{"formula": "ThPb", "sg": "I4_1/amd", "xc": "r2SCAN meta-GGA", "real part of the dielectric constant at a wavelength of 633 nm": -1.7, "dielectric loss factor ε″ at 633 nm wavelength": 22}
{"formula": "Ta2V3Mn", "sg": "R-3m", "xc": "r2SCAN meta-GGA", "real part of the dielectric constant at a wavelength of 633 nm": 6.6, "dielectric loss factor ε″ at 633 nm wavelength": 44}